Calculations on cubic AgBr (110) deposited on cubic IrP3 (110), fit 2 with r2SCAN+rVV10 with HSE06 band edges yield a band offset VBM(film) − VBM(substrate) of -1.87 eV and a band offset CBM(film) − CBM(substrate) of -0.618 eV.